Q: What does SCAN give for La3Sb2Se (P-3m1)?
A: The density of states within about 0.2 eV of the Fermi level is 0.351 states/eV per atom.

Task: estimate the PET-MAD-S 1.6 (machine-learned potential) result for Ti3N2 (R3m, No. 160).
Answer: volume 11.3 Å³ per atom